DFT results

When Ca4TeSe3 [R-3m] (on the lattice of Sr4TeSe3) is calculated with RS-DDH+SOC, the computed min. direct gap is 2.847 eV. We ran DD-RSH-CAM on B1 CaO (+3% uniaxial strain along [110], other dimensions held) and found that its computed min. direct gap is 7.196 eV. As measured, unstrained CaO (NaCl structure, Fm-3m) has a smallest direct gap of 6.88 eV (2 K, at X). We ran r2SCAN+SOC on MgS [P4$_2$/mnm] (on the lattice of MgSe) and found that its computed min. direct gap is 3.398 eV. When Cd4SSe3 [R3m] is calculated with HSE06, the computed min. direct gap is 1.535 eV. When SnAg$_2$SeTe$_2$ [Cmc2$_1$] is calculated with r2SCAN, the computed min. direct gap is 0.192 eV. We ran TPSSh on GeS$_2$ [P2$_1$/c] and found that its computed min. direct gap is 3.502 eV. When Li2O [P42/mnm] (+0.75% uniaxial strain along [100]) is calculated with PBEsol, the computed min. direct gap is 3.501 eV. When BaC2 [C2/c] is calculated with LDA, the computed min. direct gap is 2.155 eV. When PbN3Cl [P21/m] is calculated with PBE0, the computed min. direct gap is 4.523 eV. We ran vdW-DF-cx on AlK$_3$P$_2$ [Ibam] (+1.6% biaxial strain in the (001) plane) and found that its computed min. direct gap is 0.937 eV. We ran HSE06 on InAgSe$_2$ [R$\bar{3}$m] (+1.5% uniaxial strain along [1-100]) and found that its computed min. direct gap is 1.064 eV, its E$_{strain}$ is -3.211 meV per atom and its uniaxial stress (tension positive) is -0.052 GPa. In the lab, unstrained InAgSe2 (chalcopyrite, I-42d) shows a band gap of 1.24 eV (300 K). We ran r2SCAN+D3(BJ) on Bi$_2$O$_2$Se [I4/mmm] (+0.5% uniaxial strain along [100]) and found that its computed min. direct gap is 1.805 eV. We ran HSE06 on Ga6AlP5As2 [R3m] and found that its computed min. direct gap is 2.116 eV and its orientationally averaged effective hole mass (harmonic average) is 0.259 mₑ. We ran PBEsol+D3(BJ) on Ag2InGaSe2Te2 [C2] (+3% biaxial strain in the (001) plane, other dimensions held) (remark: doubtful: the gap is so narrow that the bands may be crossed or inverted) and found that its computed min. direct gap is 0.108 eV. When BiMg$_2$Ag$_3$O$_6$ [C2/m] (on the lattice of Na3Mg2BiO6) is calculated with HSE06 (remark: doubtful), the computed min. direct gap is 1.414 eV. When InSnRbBr$_4$Cl$_2$ [C2] (-1.6% biaxial strain in the (001) plane) is calculated with PBEsol, the computed min. direct gap is 2.331 eV.